First-principles data

Q: What does r²SCAN give for Ca14Si19 (R-3c, #167)?
A: The mean Bader charge on calcium atoms is 1.36 e and the mean Bader charge on silicon atoms is -1.00 e.

Task: estimate the r²SCAN result for Ag2TaV2Se6 (C2/m, #12).
Answer: E(VB) − E(VB−1) in the spin channel of the valence-band maximum 0.07 eV

Q: What does r2SCAN+rVV10 give for Rb2CdBr2Cl2 (I4/mmm, #139)?
A: The shortest Cd–Cl distance is 2.60 angstrom, the shortest Cd–Br distance is 2.74 angstrom and the shortest Rb–Br distance is 3.39 angstrom.

Task: estimate the r²SCAN result for Eu(BH4)2 (Pbcn, #60).
Answer: elastic constant C44 12.9 GPa, elastic constant C55 7.0 GPa and elastic constant C66 10.8 GPa